Computed values

TcK2Br2Cl4 (C2/m) by r2SCAN+rVV10 -> ΔE_hull 4 meV/atom, cohesive energy 3.42 eV per atom, theoretical density 3.24 g/cc
Cu2BaGeSe4 (P3_121) by r2SCAN+rVV10 -> average Bader volume per Ba atom 26.6 Å³, average Bader volume per Cu atom 16.0 Å³, average Bader volume per Ge atom 16.1 Å³, average Bader volume per Se atom 30.3 Å³
AuPt9Ti2 (P4/mmm) by DFT-r2SCAN -> Im ε_inter at ħω = 3 eV 22, Im ε_inter at ħω = 5 eV 5.9
TiNiF6 (R-3) by DFT-HSE06 -> calculated electronic band gap 5.09 eV
Pd5MgY4 (P4/mmm) by DFT-r2SCAN -> ΔEf -0.84 eV per atom
Ag3BiS3 (R3c) by r2SCAN shifted to the HSE06 gap -> refractive index extrapolated to infinite wavelength 2.86, clamped-ion dielectric permittivity ε(∞) 8.16, refractive index at a wavelength of 589 nm 3.25, Δn(λ → ∞) 0.061, birefringence value (Δn) at λ = 589 nm 0.106, photon energy at which the direct absorption coefficient reaches 1 μm⁻¹ 2.39 eV
AgRhLa2 (P2_1/m) by DFT-r2SCAN -> Im ε_inter at ħω = 0.5 eV 82, Im ε_inter at ħω = 0.75 eV 34, Im ε_inter at ħω = 1 eV 21, Im ε_inter at ħω = 1.25 eV 17, Im ε_inter at ħω = 1.5 eV 19, Im ε_inter at ħω = 2 eV 18
C8H18MnN16O6 (P-1) by r2SCAN+rVV10 -> ΔE_hull 234 meV/atom, cohesive energy 4.41 eV per atom, theoretical density 1.79 g/cc
TaAsO4 (C2/m) by r2SCAN with spin–orbit coupling -> energy separation of the spin-split valence bands 0.00 meV, valence-band spin-splitting constant 0.00 eV Å, spin splitting ΔCB 0.00 meV, conduction-band spin-splitting coefficient α 0.00 eV Å
AlFeCsH6 (P312) by DFT-r2SCAN -> me* (DOS) 2.4 m₀, NC (300 K) 9.3e+19 cm^-3, energy separation to the next conduction band 1.18 eV, hole effective mass 10 m₀, density of states effective mass of holes 12 m₀, Nv at 300 K 1.1e+21 cm^-3
KGeCO7P (P2_1) by DFT-r2SCAN -> ΔE_hull 12 meV/atom, cohesive energy 5.22 eV per atom, theoretical density 3.15 g/cc
AuTaTe5 (Cmcm) by r2SCAN+rVV10 -> number of electrons in occupied 5d states per Au atom 9.5, band center ε_5d − EF of occupied Au states -5.35 eV, number of electrons in occupied 5d states per Ta atom 4.0, band center ε_5d − EF of occupied Ta states -3.08 eV, number of electrons in occupied 5s states per Te atom 1.9, band center ε_5s − EF of occupied Te states -11.62 eV